We ran PET-OMAD-S (machine-learned potential) on MoNb (P4/nmm, No. 129) and found that its Hill shear modulus is 61.36 GPa, its Young's modulus (Voigt–Reuss–Hill average) is 167.0 GPa, its elastic stiffness constant C11 is 277.6 GPa, its elastic stiffness constant C12 is 185.8 GPa, its elastic stiffness constant C13 is 139.6 GPa and its elastic stiffness constant C33 is 316.4 GPa.
When Pd4Pt2CoAl2 (Cm) is calculated with PET-OMat-S (machine-learned potential), the Hill shear modulus is 50.75 GPa, the Young's modulus (Voigt–Reuss–Hill average) is 138.3 GPa, the highest zone-center phonon frequency of the computed cell is 320.9 cm-1, the enthalpy of mixing ΔH_mix from the Fmmm end members Pd6CoAl2 and Pt6CoAl2 is -8.772 meV per atom, the Poisson's ratio (Voigt–Reuss–Hill average) is 0.363 and the speed of sound (longitudinal, polycrystalline) is 4.471 km/s.
When Hf3MnIr2 (P4/mmm) is calculated with PET-OMat-S (machine-learned potential), the Hill shear modulus is 53.69 GPa, the Young's modulus (Voigt–Reuss–Hill average) is 146.9 GPa, the elastic stiffness constant C11 is 219.7 GPa, the elastic stiffness constant C12 is 188.2 GPa, the elastic stiffness constant C13 is 137.1 GPa and the elastic stiffness constant C33 is 306.1 GPa.
When In4Na4AsP3 (P1, No. 1) is calculated with DFT-HSE06, the Hill shear modulus is 16.52 GPa, the Young's modulus (Voigt–Reuss–Hill average) is 42.67 GPa, the enthalpy of mixing ΔH_mix from the C2/m end members NaInP and NaInAs is 1.219 meV per atom, the Poisson's ratio (Voigt–Reuss–Hill average) is 0.291, the speed of sound (longitudinal, polycrystalline) is 3.807 km/s and the polycrystalline shear wave velocity is 2.066 km/s.
We ran PET-OMat-S (machine-learned potential) on GaRhV2 (I4/mmm, No. 139) and found that its Hill shear modulus is 75.09 GPa, its Young's modulus (Voigt–Reuss–Hill average) is 197.6 GPa, its elastic stiffness constant C11 is 277.2 GPa, its elastic stiffness constant C12 is 117.1 GPa, its elastic stiffness constant C13 is 144.1 GPa and its elastic stiffness constant C33 is 246.3 GPa.
We ran SevenNet-l3i5 (machine-learned potential) on ZnAg2Sr (R3m, No. 160) and found that its Hill shear modulus is 12.91 GPa, its Young's modulus (Voigt–Reuss–Hill average) is 35.30 GPa, its elastic stiffness constant C11 is 78.49 GPa, its elastic stiffness constant C12 is 49.48 GPa, its elastic stiffness constant C13 is 28.31 GPa and its elastic stiffness constant C33 is 51.06 GPa.
We ran MACE-MPA-0 (machine-learned potential) on ZnInGaSnN4 (Pm) and found that its Hill shear modulus is 59.17 GPa, its Young's modulus (Voigt–Reuss–Hill average) is 153.4 GPa, its highest zone-center phonon frequency of the computed cell is 635.0 cm-1, its enthalpy of mixing ΔH_mix from the Pmm2 end members ZnGa2SnN4 and ZnIn2SnN4 is 3.877 meV per atom, its Poisson's ratio (Voigt–Reuss–Hill average) is 0.297 and its speed of sound (longitudinal, polycrystalline) is 5.680 km/s.
We ran DFT-PBEsol on Al7GaP7As (Cm, No. 8) and found that its Hill shear modulus is 45.62 GPa, its Young's modulus (Voigt–Reuss–Hill average) is 116.0 GPa, its Poisson's ratio (Voigt–Reuss–Hill average) is 0.272 and its Vickers hardness (empirical model) is 6.888 GPa.